First-principles data

We ran HSE on O vacancy with added N near the amorphous SiO2/amorphous InGaZnO4 interface (at a depth of 5.6 Å in amorphous SiO2 from interface 1) (remark: one site in one model; this method missed its lab check) and found that its +2/0 CTL referenced to the VBM of amorphous InGaZnO4 is 1.36 eV.